DFT results

| Compound | Symmetry | System | Functional | Result |
|---|---|---|---|---|
| ordered Si0.5Ge2.5N4 | Pm, no. 6 | (001)-plane biaxial strain: -1.5% | PET-OMat-S (machine-learned potential) | E_strain 6.432 meV atom⁻¹; ⟨σ_∥⟩ (tension positive) -5.585 GPa |
| Fe3Co2Pd | P4/mmm | - | DFT-LDA | net magnetization 2.00 Bohr magnetons per atom |